Calculated properties

According to ωB97M-V/SMD//B3LYP-D4 with no outer waters, aqueous [MnCl2(OH)(H2O)]⁻ (tetrahedral, sextet) has a bond order between manganese and chlorine from Wiberg analysis of 0.33, a Mn-OH bond order (Wiberg) of 0.35 and a WBI for the Mn–O_water bond of 0.14.